Calculated properties

hybrid DFT (HSE06) predicts that a (100)-oriented surface of Sr2GaSbP (space group P21/m, monoclinic) (7.0 Å thin film) has a computed electronic band gap of 0.00 eV.

optB88-vdW gives Ti4Rh3 (space group R-3, rhombohedral) a DOS near EF (about ±0.4 eV) of 1.106 states/eV per atom.

DFT (r2SCAN) gives Va_Cu[0] in Ti2Rh3Cu (space group P-3m1, trigonal) (cell size N_atoms = 36) an average outward movement of the atoms coordinating the defect site of -0.025 Å and a maximum host-atom displacement of 0.098 Å.

DFT (PBEsol) predicts that Be2Si2AsP3 (space group Pm, monoclinic) has a transverse wave speed cT in a polycrystalline solid of 4.648 km s⁻¹ and a Debye temperature derived from elastic moduli of 594.7 K.

hybrid DFT (HSE06) gives InGaAl4N2P4 (space group Cm) a volume of 17.5 Å³ per atom.

hybrid DFT (HSE06) gives a (110)-oriented surface of HgTl (space group Pm-3m, cubic) (5.3 Å thin film) a computed electronic band gap of 0.00 eV.

DD-RSH-CAM gives Mg2BeCd3Te6 (space group P3m1, trigonal) a computed largest gap near EF of 2.310 eV and a computed ε(lowest unoccupied) − ε(highest occupied) of 2.310 eV.

DFT (r2SCAN) predicts that stannite Cu2ZnSiTe4 (space group I-42m, tetragonal) has a lattice parameter a of 5.987 Å and a unit-cell parameter c of 11.89 Å. Experiment gives it a = 5.98, c = 11.78 Å (tetragonal).

DFT (LDA) gives Va_Ru[0] in Ti2RuRh (space group Fm-3m, cubic) (32-atom supercell, referenced to the pure elements) (remark: doubtful: it includes the strain energy of another functional's geometry) a ΔEf of 2.12 eV.

optB86b-vdW predicts that InGeTe3 (space group P21/m, monoclinic) (remark: doubtful: it includes the strain energy of another functional's geometry) has a formation energy of -0.10 eV/atom.

DFT (r2SCAN) gives Ni2PtI9 (space group P3, trigonal) (remark: doubtful: it includes the strain energy of another functional's geometry) a formation energy of -0.17 eV/atom.

rVV10 gives a 2D sheet of BiInTe3 (space group P21/m, monoclinic) (2 layers thick) a VBM depth below vacuum of 5.12 eV.

DFT (r2SCAN) predicts that a (110)-oriented surface of Mg2NbIr (space group F-43m, cubic) (9.0 Å thin film) has a work function φ of 3.97 eV.

DFT (PBEsol) predicts that Te_S[0] (next to 1 Nb and 2 Re) in NbReS2Te2 (space group Imm2, orthorhombic) (cell size N_atoms = 36) has a DOS near EF (about ±0.4 eV) of 0.538 states/eV per atom.

DFT (PBEsol) predicts that As_P[0] in Sc2PAs (space group P4/mmm, tetragonal) (32-atom supercell, referenced to the pure elements) has a ΔEf of 0.24 eV.

DFT (PBEsol) predicts that Hg_Al in Al2CS (space group P-4m2, tetragonal) (1 out of 16) has a computed largest gap near EF of 0.394 eV and a computed ε(lowest unoccupied) − ε(highest occupied) of 0.000 eV.